Computed values

Compound  Symmetry  System  Method  Remark  Result
Ba$_2$LaAsO$_6$  #225  -  GW (G₀W₀@HSE06)  -  theoretical bandgap energy 6.22 eV
Y$_3$AlO  #221  -  PET-OMAD-S (machine-learned potential)  without LO-TO splitting  top zone-centre optical mode 445 cm^-1
MgHgZn3Se5  R3m  on the lattice of MgHgZn3S5  HSE06  -  theoretical bandgap energy 1.70 eV
CdSnSiO5  C2/c  -  PBEsol  doubtful  m$_h$* (harmonic average over directions) 3.592 m0
HfV$_2$C$_2$  #71  -  r2SCAN  -  electronic DOS in a window of about ±0.2 eV centered on the Fermi energy 0.334 states/eV per atom
CdZn$_3$S$_3$Te  #8  +3% uniaxial deformation along [100], cell otherwise fixed  PET-OMAD-S (machine-learned potential)  without LO-TO splitting  top zone-centre optical mode 289 cm^-1
Rb$_2$MnI$_4$  #139  biaxial ε$_∥$ = -2.25%, (001) plane  MACE-MPA-0 (machine-learned potential)  -  maximum phonon frequency at Γ (simulation cell) 163.4 cm^-1; strain energy 4.543 meV per atom; average of the two in-plane principal stresses (tension taken as positive) -0.719 GPa
In$_3$Al$_2$P$_3$As$_2$  #44  biaxial ε$_∥$ = +2%, (001) plane  GFN1-xTB (tight binding)  -  strain energy 3.686 meV per atom; average of the two in-plane principal stresses (tension taken as positive) 1.175 GPa